1. AlI2 on the Al/Co-terminated (110) surface of CoAl at an initial Cl coverage of 6.6 atoms nm⁻², cell cross-section 0.91 nm^2: RPBE//rev-vdW-DF2 (remark: the same calculation in rev-vdW-DF2 missed its lab check on clean surfaces; an adsorbed state may be short-lived; a bond is so stretched that an adsorbate may be little more than its pieces) adsorption energy penalty vs. the clean surface (positive = weaker binding) 1.55 eV
2. hydroxylated β-Ga2O3(010), with 5.8 terminal OH and 5.8 bridging OH per nm², reaction O-SnMe3* + H2O → O-SnMe2(OH)* + CH4 (co-reactant's ligand exchange; following O-H* + SnMe4 → O-SnMe3* + CH4; the grafted Sn is bonded to one O of the surface), 1.37 nm² cell: transition-state theory on HSE06-D3(BJ)//r2SCAN+rVV10 (remark: r2SCAN+rVV10 missed its lab check on barriers) log10(k/s⁻¹) from the adsorbed state at 300 °C 0.4, log10(k/s⁻¹) from the adsorbed state at 400 °C 2.1
3. gas-phase dissociative electron attachment e⁻ + ScCl2(NHtBu) → ScCl2 + NHtBu⁻: PBE0-D3(BJ)//ωB97X-D3(BJ) (remark: not checked against measurements) thermochemical threshold Eth(0 K) 3.56 eV
4. amorphous gallium-zinc oxide (5:1 Ga:Zn), Ga atom (bonded to 4 O at 1.81 to 1.87 Å), sample 4, generated by quenching, no defect introduced: DFT-r2SCAN (remark: such values missed their lab check; a learned potential made the glass) ⁷¹Ga quadrupole coupling C_Q (eQV_zz/h) 13.1 MHz, quadrupolar asymmetry 0.51